DFT results

Rh₂Sn₄Zn (R-3m, no. 166), Ga substituting for Zn, 1 in every 4 substituted
functional: AM05
DOS near EF (about ±0.4 eV): 0.440 states/eV per atom